Calculated properties

WMo [Cmmm], +1.5% uniaxial strain along [001] by PBEsol (remark: doubtful) → strain energy per atom 3.281 meV per atom
ordered In0.25Ga0.25Al0.5N [No. 111], +1% biaxial strain in the (001) plane by r2SCAN+D3(BJ) → strain energy per atom 1.559 meV per atom, mean biaxial stress (tension positive) 2.328 GPa
MgO [Fm-3m], +2.4% biaxial strain in the (001) plane by rigid-ion Morse (force field) → strain energy per atom 9.999 meV per atom, mean biaxial stress (tension positive) 6.582 GPa
SiC [No. 156], +2.25% shear strain between [0001] and [1-100] by MACE-MPA-0 (machine-learned potential) → strain energy per atom 2.271 meV per atom, shear stress component 3.065 GPa
InGaZnO4 [No. 160], +1.6% biaxial strain in the (0001) plane, other dimensions held by PET-OMat-S+D3(BJ) (machine-learned potential) → strain energy per atom 6.574 meV per atom, mean biaxial stress (tension positive) 5.328 GPa
MgZnO2 [Pmc21], -2% uniaxial strain along [100] by PBEsol → strain energy per atom 1.883 meV per atom, stress along the uniaxial loading direction (positive for tension) -2.530 GPa
ordered Ge0.75Si0.25 [No. 156], -4.5% biaxial strain in the (0001) plane by Tersoff (force field) → strain energy per atom 56.85 meV per atom, mean biaxial stress (tension positive) -9.783 GPa
AuAg9In2 [No. 65], +0.8% uniaxial strain along [100] by PBEsol (remark: doubtful) → strain energy per atom 0.388 meV per atom
high-temperature clinoenstatite (MgSiO3) [C2/c], +1% uniaxial strain along [001] by PBE → strain energy per atom 0.555 meV per atom, stress along the uniaxial loading direction (positive for tension) 1.748 GPa
Li4CaB2O6 [No. 58], +3% biaxial strain in the (100) plane, other dimensions held by PBE → strain energy per atom 8.082 meV per atom, mean biaxial stress (tension positive) 4.418 GPa
ordered Ge0.9Si0.1 [No. 160], -1.5% biaxial strain in the (0001) plane by PBEsol → strain energy per atom 5.913 meV per atom, mean biaxial stress (tension positive) -2.752 GPa
YFe5 [No. 191], -3% biaxial strain in the (0001) plane by PBEsol (remark: doubtful) → strain energy per atom 23.27 meV per atom
B2NP [No. 160], +1.6% biaxial strain in the (11-20) plane by PBEsol → strain energy per atom 7.405 meV per atom, mean biaxial stress (tension positive) 8.349 GPa
BiSbS3, nanosheet, +1.6% biaxial strain in its plane by PET-MAD-S 1.6 (machine-learned potential) → strain energy per atom 2.153 meV per atom, mean in-plane 2D stress (positive = tensile) 0.733 N/m
ZnTlGaO4 [No. 160], +2.25% biaxial strain in the (10-10) plane, other dimensions held by PBEsol → strain energy per atom 12.13 meV per atom, mean biaxial stress (tension positive) 7.072 GPa
Mg2ZnCl6 [No. 12], -1% biaxial strain in the (001) plane by PBE+D3(BJ) → strain energy per atom 1.463 meV per atom, mean biaxial stress (tension positive) -0.940 GPa
ordered ZnS0.75Se0.25 [No. 156], +1.5% biaxial strain in the (0001) plane, other dimensions held by PET-OMAD-S (machine-learned potential) → strain energy per atom 4.691 meV per atom, mean biaxial stress (tension positive) 2.429 GPa
Sc2CO [No. 166], +0.8% biaxial strain in the (0001) plane by r²SCAN → strain energy per atom 1.803 meV per atom, mean biaxial stress (tension positive) 3.223 GPa
ordered Sb2Se0.5Te2.5 [No. 166], -2.25% biaxial strain in the (001) plane, other dimensions held by PBE+D3(BJ) → strain energy per atom 10.74 meV per atom, mean biaxial stress (tension positive) -2.535 GPa
Ba2ZrPbO6 [P4/mmm], +2% uniaxial strain along [110] by PBEsol → strain energy per atom 3.549 meV per atom, stress along the uniaxial loading direction (positive for tension) 3.906 GPa
L10 NiFe [P4/mmm], +2% uniaxial strain along [001] by EAM (force field) → strain energy per atom 1.094 meV per atom, stress along the uniaxial loading direction (positive for tension) 1.625 GPa
CdZnO2 [P3m1], +1.5% shear strain between [0001] and [1-100] by MACE-MPA-0 (machine-learned potential) → strain energy per atom 0.184 meV per atom, shear stress component 0.269 GPa
ordered Ga0.75Al0.25P [No. 38], -1.5% biaxial strain in the (001) plane by GFN1-xTB (tight binding) → strain energy per atom 3.387 meV per atom, mean biaxial stress (tension positive) -1.671 GPa
PbSc2B2O7 [R32], +1% uniaxial strain along [0001] by PET-OMAD-S (machine-learned potential) → strain energy per atom 0.337 meV per atom, stress along the uniaxial loading direction (positive for tension) 0.624 GPa